Within ωB97M-V/SMD//B3LYP-D4, Si nitride Si-N bond cleavage by OH⁻ (Si(OH)3-NH2 cluster, aqueous phase) (4 further explicit waters, etchant at 1 mol/L, associative path) (remark: this method missed its lab check) is found to have an electronic energy of the third intermediate relative to the separated reactants (adduct) of -85.3 kJ/mol, an electronic energy of the fourth transition state relative to the separated reactants (Si-N breaks) of -77.9 kJ/mol and an electronic energy of the product complex relative to the separated reactants of -124.8 kJ/mol. Within PBEsol ΔSCF on r2SCAN+rVV10 geometries, a surface Hf atom (bonded to 6 O, and to O of the adsorbate; 3.3 Å below the adsorbate-free surface's top heavy atom) beside intact adsorbed EtOH on amorphous HfO2 with 6.7 OH groups/nm² (coverage 0.84 per nm²) (remark: its lab check passed, but had no case like this; one small patch, and a learned potential made the glass; its calibration, in a metal, may not carry over; less sure for a transition metal in a compound) is found to have a core-level Hf 4f7/2 binding energy (from the vacuum level of the adsorbate-free surface, calibrated to one measured line) of 20.45 eV. layered hexagonal (held flat) GaN with Ca on 4.17% of the cation sites and Ti on 4.17% of the cation sites (stress-free, one quasi-random Ga44Ca2Ti2N48 cell) was studied in DFT-LDA (remark: not checked against measurements), where its energy relative to the wurtzite phase equals 411.7 meV per formula unit. Si solute atom in the Σ9 (114)/[1-10] symmetric tilt GB of face-centred cubic Rh (one solute atom per 1.23 nm²) was studied in r2SCAN meta-GGA (remark: not checked against measurements; the host has moments that may be an artifact; the fracture surfaces are metastable), where its free-surface segregation energy from a substitutional site in bulk Rh (negative if bound) (solute left where the cleavage finds it) equals -0.92 eV. TaRhSi (Pnma) (r2SCAN structure, axes b < a < c) was studied in PBEsol + Boltzmann transport with a constant relaxation time (remark: the same calculation in r2SCAN missed its lab check on Hall coefficients for a constant mean free path; the mean Hall coefficient's sign depends on the scattering that is assumed), where its ordinary weak-field Hall coefficient at 295 K (negative if electron-like) (field along a) equals -3.45 ×10⁻¹⁰ m³/C, its ordinary weak-field Hall coefficient at 295 K (negative if electron-like) (field along b) equals 4.19 ×10⁻¹⁰ m³/C, its ordinary weak-field Hall coefficient at 295 K (negative if electron-like) (field along c) equals -21.6 ×10⁻¹⁰ m³/C and its ordinary weak-field Hall coefficient at 295 K (negative if electron-like) (averaged over directions) equals -6.94 ×10⁻¹⁰ m³/C. Within HSE06 hybrid DFT, interstitial H in ferroelectric LiTaO3 (R3c) (remark: a lower state may be missing; the host's gap is unsure) is found to have a transition level above valence band (+1/-1) of 4.71 eV and a transition level below conduction band (+1/-1) of 0.78 eV. dissociative electron capture by gaseous CFCl2 to give CFCl⁻ and atomic chlorine was studied in r2SCAN-D4//ωB97X-D3(BJ) (remark: not checked against measurements), where its thermochemical threshold energy at 0 K equals 1.57 eV. CH2* → CH* + H* on Ir(111) precovered with 3.9 C/nm² (1.03 nm² cell) was studied in RPBE//rev-vdW-DF2 (remark: the layer rearranges into a lower form than its reference; the search may have missed a lower arrangement of the layer), where its reverse activation barrier from the separately adsorbed products equals 0.47 eV. Within CCSD(T)//ωB97X-D3(BJ), the gas-phase dissociative ionization e⁻ + Ca(O2CH) → Ca + O2CH⁺ (rearranged) + 2 e⁻ (remark: not checked against measurements) is found to have a thermochemical threshold energy at 0 K of 12.27 eV. The F–vacancy complex in silver (Fm-3m) (F next to 12 Ag, including the vacancy's formation, F taken from HF with release of H2) was studied in PBEsol on rescaled r2SCAN geometries (remark: not checked against measurements; it has a very soft mode at the vacancy, so its vibrations are rough), where its solution energy (with zero-point energy from r2SCAN) equals 1.42 eV. the reaction Mo(N(CH3)2)4* → Mo(N(CH3)2)3* + N(CH3)2* on Mo(110) precovered with 11.4 O per nm² (1.75 nm² cell) was studied in harmonic transition-state theory on rev-vdW-DF2 (remark: this method missed its lab check on clean surfaces' barriers; the layer has a lower arrangement that the search missed; the saddle has no imaginary mode on a rigid slab; the layer rearranges into a higher form than its reference, and a lower one may exist; getting through the layer probably has a higher barrier; may be too fast, as any rise to the separated fragments isn't counted), where its log10 of the reaction probability per collision from the gas (300 °C, if the layer doesn't block it) equals 0.0. a free-standing (-101) slab of monoclinic (P21/c) Hf0.5Zr0.5O2 with 8 cation layers (Hf and Zr in alternate planes, with 3 × (O added as a peroxide) on each face per 35 Å² cell) was studied in r2SCAN+rVV10 (remark: not checked against measurements), where its mean bond length of peroxide O bound to 3 cations (at the surface) equals 2.21 Å and its mean Bader charge of peroxide O bound to 3 cations (at the surface) equals -0.76 e. Within DFT (PBEsol), Cl on N's site in rock-salt ZrN (Fm-3m) (remark: not checked against measurements) is found to have an isotropic principal value of the elastic dipole (positive if it expands the crystal) of 18.0 eV. Within HSE06 ΔSCF on r2SCAN geometries, a hydroxyl's O at an O vacancy holding two H (charge +2) in a-In–Ga–Zn–O with cation ratio In:Ga:Zn = 2:1:2 (remark: a learned potential made the glass; without the cell's charged background, about 0.2 eV higher per unit of positive charge; some sites aren't minima in HSE06) is found to have a core-level O 1s binding-energy shift (relative to its element's mean in the defect-free film, mean over 4 sites) of 1.38 eV, a core-level O 1s binding-energy shift (relative to its element's mean in the defect-free film, lowest of 4 sites) of 1.05 eV and a core-level O 1s binding-energy shift (relative to its element's mean in the defect-free film, highest of 4 sites) of 1.77 eV. the gas-phase reaction Mo(SiMe3)F5 → MoF5 + SiMe3 was studied in ωB97M(2)//PBE0-D3(BJ) (remark: not checked against measurements), where its bond dissociation enthalpy at 298 K equals 151.5 kJ/mol. Within scalar-relativistic r2SCAN, an isolated pair of neutral Mn and Sb atoms (lowest electronic state found, the interaction energy over the bare nuclei's repulsion) (remark: not checked against measurements) is found to have a screening function (0.7 Å apart) of 0.0239, a screening function (0.8 Å apart) of 0.0169, a screening function (0.9 Å apart) of 0.0123, a screening function (1 Å apart) of 0.00896, a screening function (1.1 Å apart) of 0.00646 and a screening function (1.2 Å apart) of 0.00458.